Calculated properties

We ran r²SCAN on Na substituting for Zn at the Se core of a 30° Shockley partial in zinc selenide (F-43m) (b = (1/6)⟨112⟩, line along ⟨110⟩, gliding on (111), most stable core structure found, 16.0 Å of dislocation line per defect) (remark: this method missed its lab check in Si; the core shifts or is rebuilt, so it depends on the defects' spacing; includes the potential of a charged line, which depends on the cell) and found that its defect–dislocation binding energy at midgap EF, q = +1 at the core and q = -1 in the bulk, positive for attraction is 0.44 eV and its Eb to the dislocation (q = -1, Eb > 0 attractive) is 0.19 eV.
We ran r²SCAN+rVV10 on the band of the twist of NH2 bonded to Hf and Si (one mode per cell) at the reacting site after the step N-H* + Hf(NEtMe)4 → N-Hf(NEtMe)3* + HNEtMe on β-Si3N4(0001) with 6.0 NH2 and 6.0 NH per nm² (1.5 nm² cell) (remark: not checked against measurements; the product may have lower forms) and found that its out-of-plane IR intensity per cell is 4.1 km/mol.
When B on Mg's site next to B on Mg's site in MgO (Fm-3m) (charge -1, spin 1/2, about C2v symmetry, nucleus: Mg with 6 O at 2.05 to 2.20 Å, 2.7 Å from the atom with the most spin, mean of 4 alike) is calculated with DD-PBE0 on HSE06 geometries (remark: the isotropic part lacks core polarization), the isotropic hyperfine constant a(²⁵Mg) is 0.99 MHz and the b(²⁵Mg) = (A∥ − a)/2 is -0.12 MHz.
When a 4-atom cobalt nucleus on the clean monoclinic ZrO2(-111) surface (without surface reaction) is calculated with GGA-PBEsol (remark: the same calculation in r2SCAN+rVV10 missed its lab check), the ΔE(upright or heaped − flat-lying) is -0.26 eV.
We ran HSE06 ΔSCF on r²SCAN+rVV10 geometries on an O atom (bonded to H and C, and to Hf of the surface) of intact adsorbed EtOH on hydroxyl-terminated monoclinic HfO2 (-111) (terminal OH: 2.3 nm⁻², bridging OH: 2.3 nm⁻², H2O: 2.3 nm⁻²) (adsorbed at a surface density of 0.76 × 10¹⁴ per cm²) (remark: not checked against measurements) and found that its O 1s binding energy shift referenced to O bonded to H and C in gaseous ethanol is -0.36 eV.
When an O atom (neighbours In at 2.14 Å (which has 6 O), In at 2.21 Å (5 O), In at 2.27 Å (5 O), In at 2.36 Å (5 O); 1.92 Å from the defect) at an O vacancy (charge +2; the missing O was bonded to 2 In and 1 Zn; nearest metals In at 1.9 Å, Zn at 2.0 Å, In at 2.2 Å, In at 3.0 Å and In at 3.2 Å) in amorphous In-Zn oxide (In:Zn = 5:1) (1 eV broadening, energy scale calibrated to ZnO's measured peak) is calculated with LAK with a full core hole on r²SCAN geometries (remark: such values missed their lab check; a learned potential made the glass; the structure isn't a minimum in HSE06), the oxygen K-edge photoabsorption onset (defined by σ reaching 0.25 Mb) is 531.44 eV, the E_centroid (O K-edge XAS, 528–548 eV) is 537.85 eV, the energy position of peak 1 of 2 in the O K-edge X-ray absorption near-edge structure is 533.1 eV and the position of the 2nd of 2 oxygen K-edge absorption peaks is 539.0 eV.
We ran harmonic transition-state theory on rev-vdW-DF2 on the reaction Rh(C2H4)2(acac)* → Rh(CH3C(O)CHC(CH2)O)(C2H4)2* + H* on Rh(111) precovered with 10.2 O per nm² (1.57 nm² cell, acac: acetylacetonate) (remark: this method missed its lab check on clean surfaces' barriers; includes a transfer of charge that depends on the cell, and is probably overstated; may be too fast, as any rise to the separated fragments isn't counted) and found that its log10 of the rate constant of the forward reaction in s⁻¹ at 200 °C is 1.2, its log10 of the rate constant of the forward reaction in s⁻¹ at 300 °C is 3.1 and its log10 of the rate constant of the forward reaction in s⁻¹ at 400 °C is 4.5.
When SiH(NMe2)3 adsorbed on bare wurtzite ZnO(10-10) (coverage 0.75 per nm², intact) is calculated with r²SCAN+rVV10 (remark: partly dissociated, with a bond stretched by over 18%; at best metastable, as a reacted form is lower in r2SCAN+rVV10), the adsorbate charge state from Bader charge analysis (net charge, electron gain negative) is 0.33 e and the shift in the local vacuum level above the surface upon adsorption is -0.67 eV.